MoFe2ScN (#123)
functional: PET-OMat-S (machine-learned potential)
formation energy: -0.21 eV per atom

AuSO4 (I-4)
functional: MACE-MPA-0 (machine-learned potential)
formation energy: -0.92 eV per atom

ordered Mg0.75Hg0.25O (#187)
functional: SevenNet-l3i5 (machine-learned potential)
bulk modulus: 116 GPa

Ti2NbIn (#123)
functional: WC
volume: 17.8 Å³ per atom